Calculated properties

Crystal & Space group & Theory & Remark & Magnetic moment [μB/atom] \\
\hline
Co7SrF16 & P1 & r2SCAN+U & the magnetic order is undecided & 0.1 \\
RuRe4C3 & P-6m2 & r²SCAN & - & 0.0 \\
Sn15ThPbBa15O48 & P1 & B3LYP & - & 0.0 \\
GaCo2Sb & C2/m & r²SCAN & - & 0.0 \\